Calculated properties

formula	method	remark	n at 1550 nm
melt-quenched amorphous Ge0.23As0.29Se0.24S0.24	r²SCAN with HSE06's shift	a learned potential made the glass	2.824
melt-quenched amorphous Ge0.21Si0.25Se0.54	r²SCAN with HSE06's shift	a learned potential made the glass	2.653
melt-quenched amorphous Si0.23Se0.77	r²SCAN with HSE06's shift	a learned potential made the glass	2.257
melt-quenched amorphous Ge0.09As0.35Se0.56	r²SCAN with HSE06's shift	a learned potential made the glass	2.772
melt-quenched amorphous Ge0.33Te0.17Se0.5	r²SCAN with HSE06's shift	a learned potential made the glass	2.819
amorphous Sb34Ge29Se37	r²SCAN with HSE06's shift	a learned potential made the glass	4.461
melt-quenched amorphous Si0.17Te0.83	r²SCAN with HSE06's shift	a learned potential made the glass	3.930
melt-quenched amorphous Ge0.3Si0.12As0.28Se0.3	r²SCAN with HSE06's shift	a learned potential made the glass	3.628